DFT (LDA) gives Cd-doped m-HfO$_2$ (P21/c), 9.38 cat% Cd, with 4.69% compensating O vacancies (σ = 0, single SQS configuration, Hf$_{29}$Cd$_3$O$_{61}$) (remark: not checked against measurements) a shortest edge of the pseudocubic cell of 5.075 Å, a middle edge of the pseudocubic cell of 5.129 Å and a longest edge of the pseudocubic cell of 5.244 Å.
r²SCAN + T-matrix and Boltzmann transport predicts that indium vacancies in GaInZnO$_4$ (R3m, no. 160) (modeled as ordered, 1 x 10^20 defects per cm^3 of charge -3, ignoring phonon scattering by free carriers, mean over all directions) (remark: this method missed its lab check on dopants that give free carriers; the defect's scattering is probably a little low; the real, disordered material conducts heat much less well; a lower structure may have been missed; this charge state may not be the stable one) has a lattice thermal conductivity at 300 K (free paths limited by boundaries to 20 nm) of 4.48 W/(m K), a lattice thermal conductivity at 300 K (free paths limited by boundaries to 100 nm) of 7.12 W/(m K) and a lattice thermal conductivity at 300 K (free paths limited by boundaries to 1000 nm) of 11.4 W/(m K).
DFT (r2SCAN) predicts that Au_W in a-W$_2$N (averaged over sites) (remark: not checked against measurements; a learned potential made the glass) has a substitution energy (against bulk Au and bulk W) of 0.71 eV.
r²SCAN+rVV10//rev-vdW-DF2 predicts that HCN(ads) on Si-terminated MoSi$_2$(112), tetragonal phase (remark: the same calculation in rev-vdW-DF2 missed its lab check on binding energies; the surface itself rearranges) has a harmonic free energy of adsorption at 10 Pa (200 °C) of -0.51 eV, a harmonic free energy of adsorption at 10 Pa (300 °C) of -0.24 eV and a harmonic free energy of adsorption at 10 Pa (400 °C) of 0.02 eV.
r²SCAN+rVV10 predicts that the band of the symmetric C-H stretch of CH3 bonded to O (3 modes per cell) at the reacting site after the step O-H* + Hf(OMe)4 → O-Hf(OMe)3* + MeOH on SiO$_2$(101) (α-cristobalite, 4.9 single silanols/nm²) (cell covering 1.6 square nanometres) (remark: not checked against measurements; the product may have lower forms) has an infrared intensity (per cell, field normal to the surface) of 98 km/mol.
r²SCAN-D4//ωB97X-D3(BJ) gives the gas-phase ion-pair formation e⁻ + ZrCl(NMe2)2 → Zr(NMe2)2⁺ + Cl⁻ + e⁻ (remark: not checked against measurements) a thermochemical threshold energy at 0 K of 7.34 eV.
r²SCAN+rVV10 gives one In atom on free-standing monolayer 1H-MoS2 with a vacancy of one Mo and all its six S neighbours (where it lands, in a periodic sheet of 74 atoms) a highest filled level relative to the vacuum (on the atom's side) of -5.87 eV and a lowest empty level relative to the vacuum (on the atom's side) of -5.48 eV.
rev-vdW-DF2//r²SCAN+rVV10 gives the reaction H* + H* → H2(g) (recombinative desorption) at two neighbouring atoms of a step's edge (Si-H and Ge-H) on Si(001)-(2×1):H with non-rebonded SB steps (cell cross-section 4.73 nm² parallel to the surface) (remark: r2SCAN+rVV10 missed its lab check on barriers; a spin crossing wasn't calculated; a state with two lone dangling bonds may have a lower, spin-polarized form) an activation barrier of 1.89 eV and a reverse barrier (from the adsorbed products) of 0.03 eV.
r²SCAN with HSE06 band edges gives Mg on Y's site in rhombohedral YOF (R-3m) (remark: such peaks were too low in GaN; this method missed its lab check on levels) an emission peak if radiative (electron capture at charge 0) of 3.59 eV.
LAK ΔSCF on r²SCAN geometries gives a random atom in amorphous In-Ga-Zn oxide (In:Ga:Zn = 2:3:1) (defect-free) (remark: not checked against measurements; a learned potential made the glass) a core-level In 3d binding-energy shift (relative to its element's mean in the defect-free film, highest of 4 sites) of 0.15 eV, a scatter (1σ) of the core-level In 3d binding-energy shift (over 4 sites) of 0.37 eV, a core-level O 1s binding-energy shift (relative to its element's mean in the defect-free film, mean over 16 sites) of 0.05 eV, a core-level O 1s binding-energy shift (relative to its element's mean in the defect-free film, lowest of 16 sites) of -0.74 eV, a core-level O 1s binding-energy shift (relative to its element's mean in the defect-free film, highest of 16 sites) of 0.66 eV and a scatter (1σ) of the core-level O 1s binding-energy shift (over 16 sites) of 0.42 eV.
ωB97X-D3(BJ) predicts that gaseous Ti(NEtMe)3⁺ (singlet, rearranged, cation of: tris(ethylmethylamido)titanium) has a zero-point energy of 9.088 eV.
rev-vdW-DF2 predicts that the formation of SiH$_2$* and Me-amd* from SiH$_2$N(C(CH$_3$)(NCH$_3$))(CH$_3$)* on the Ni-terminated (100) facet of δ-Ni$_2$Si (indexed with b < a < c) (Me-amd: N,N'-dimethylacetamidinate) (remark: not checked against measurements) has a reaction energy (each species adsorbed separately) of 0.31 eV.